- TiSi3C4 in R3m, no. 160: DFT-LDA conduction-band effective mass 0.86 m₀
- distrontium cuprate in Immm, no. 71, -1% (010) biaxial strain: PET-OMAD-S (machine-learned potential) strain energy per atom 1.794 meV/atom, avg. in-plane stress (+ = tension) -2.042 GPa
- Mg4RhCd in P4/mmm: hybrid DFT (HSE06) bulk elastic modulus 57 GPa
- Cd3S2Te in I-4m2, no. 119: DFT (r2SCAN) mass per unit volume 5.146 g/cm^3, average distance from each atom to its closest neighbor 2.610 angstrom, a 4.343 angstrom, cell parameter along the c axis 18.10 angstrom, average nearest-neighbor distance at the 4-coordinate Cd site 2.648 angstrom
- IrTi7 in Pm-3, no. 200: DFT (PBEsol) cell volume per atom 16 A^3/atom
- TaV5W2 in I4/mmm: DFT (PBEsol) cell volume per atom 14 A^3/atom
- InKSi2O6 in C2/c, no. 15: hybrid DFT (HSE06) enthalpy of formation -2.5 eV per atom
- Ni2CuGa in I-4m2, on the lattice of Ni2CuAl: BEEF-vdW net magnetic moment μ 0.0 μ_B/atom
- Y2La2O4TeSe in Amm2, no. 38: GAM one-third of the trace of the high-frequency dielectric tensor 6.998, zero-frequency electronic refractive index (directional average) 2.645
- MgNb2B6 in P6/mmm: HSEsol average DOS within approximately ±0.2 eV of the Fermi level 0.133 states/eV per atom, Voigt–Reuss–Hill shear modulus 257.6 GPa, VRH Young's modulus 585.1 GPa, elastic tensor component C11 653.5 GPa, elastic tensor component C12 78.29 GPa, elastic tensor component C13 113.4 GPa
- ZrSc2N3 in Immm, no. 71, [010] axis strained uniaxially by -0.5%: SevenNet-l3i5 (machine-learned potential) (remark: without LO-TO splitting) highest phonon wavenumber at q = 0 (without LO–TO splitting) 533 cm⁻¹
- MgCaS2 in Cmcm, no. 63: revTPSS enthalpy of formation -1.8 eV per atom